| Compound | Symmetry | System | Theory | Remark | Result | experiment |
|---|---|---|---|---|---|---|
| CdZnSSe | P3m1 | neutral Cd vacancy, 36-atom cell, from the pure elements | DFT-PBEsol | - | defect formation energy 3.55 eV | - |
| Co | - | (001) film, about 10 Å thick, with Cu for the outermost Co | DFT-PBEsol | doubtful | density of states within about 0.2 eV of the Fermi level 0.984 states/eV per atom; spin polarisation near the Fermi level -67.72 %; largest spin moment on one atom 1.679 μB | - |
| ZnGe2SiTe2 | R3m | neutral germanium vacancy (V_Ge) (next to 3 Ge and 1 Zn), vs. pure elements, 24 atoms/cell | DFT (LDA) | doubtful: it includes the strain energy of another functional's geometry | defect formation energy 1.81 eV | - |
| NbMoCr2N2 | P4mm | (110) slab, thickness t = 4.2 Å | DFT (LDA) | doubtful: it includes the strain energy of another functional's geometry | surface energy 2.45 J/m2 | - |
| Hf2CN | R-3m | - | DFT-PBE | - | density of states within about 0.4 eV of the Fermi level 0.233 states/eV per atom | - |
| ZnSiN2 | P3m1 | (11-20) surface, 9.2 Å film | RPBE | - | electron affinity 3.70 eV | - |
| SnGeSe4 | P2/m | - | rev-vdW-DF2 | doubtful | density of states within about 0.2 eV of the Fermi level 0.161 states/eV per atom | - |
| NaRuO2 | R-3m | - | PW91 | - | net moment 0.25 μB/atom | - |
| KAgBr2 | P-3m1 | (10-10) surface, 11.0 Å film | DFT-r2SCAN | - | electron affinity 2.97 eV | - |
| LaLuO3 | Pnma | (001) slab, thickness t = 11.6 Å | DFT-PBE | - | electron affinity 1.84 eV | - |
| Bi2Sb2Se3Te3 | Cm | atomically thin sheet, 2-layer slab | PBE+D3 | - | calculated band gap 0.35 eV | - |
| Au3In | Pmmn | (100) slab, thickness t = 7.0 Å | DFT (LDA) | - | surface energy 0.97 J/m2 | - |
| GeSi7 | Pm | arsenic substitutional on germanium (As_Ge), 1 out of 4 | DFT-PBEsol | doubtful: it includes the strain energy of another functional's geometry | substitution energy 0.42 eV | - |
| Hf2SSe2Te | P3m1 | arsenic substitutional on tellurium (As_Te), 1 out of 4 | r2SCAN+D3(BJ) | - | lattice constant a 3.729 Å; lattice constant c 12.57 Å; mean distance from the doped site to its 3 nearest neighbours 2.651 Å; change in volume per atom -1.669 % | - |
| SnSi2O6 | C2 | - | rigid-ion Morse (force field) | - | volume 14.8 Å³/atom | - |
| Ga2AlAsSb2 | Imm2 | (100) slab, thickness t = 4.3 Å | WC | - | ionization energy 4.83 eV | - |
| GeAsSe | - | neutral germanium vacancy (V_Ge) (site 2 of 2) in a sheet, vs. pure elements, 24 atoms/cell | PET-OMat-S+D3(BJ) (machine-learned potential) | - | defect formation energy 2.10 eV | - |
| Ag2As2S3Te3 | Cm | - | PBE+rVV10L | - | density of states within about 0.4 eV of the Fermi level 0.328 states/eV per atom | - |
| AlB2-type YB2 | - | scandium substitutional on yttrium (Sc_Y), 1 out of 8 | DFT-PBEsol | - | substitution energy -0.50 eV | - |
| L12 PtAu3 | - | (111) slab, thickness t = 9.3 Å | WC | doubtful: it includes the strain energy of another functional's geometry | surface energy 1.17 J/m2 | - |
| W4MoC5 | Cm | neutral carbon vacancy (V_C) (site 4 of 5), calculated in a cell of 30 atoms | DFT-r2SCAN | - | mean outward shift of the defect site's first shell of neighbours 0.023 Å; largest shift of a host atom 0.050 Å | - |
| LaBiO2I2 | P4mm | atomically thin sheet, 3-layer slab | PBE+D4 | doubtful | electron affinity 5.54 eV | - |
| Pb | Fm-3m | (001) slab, thickness t = 12.3 Å | EAM (force field) | - | surface energy 0.61 J/m2 | Pb (fcc, Fm-3m): mean surface energy 0.61 J/m² (best value, extrapolated to 0 K) |
| Sn2GeSeTe2 | P3m1 | (11-20) slab, thickness t = 6.4 Å | DFT (LDA) | - | ionization energy 4.75 eV | - |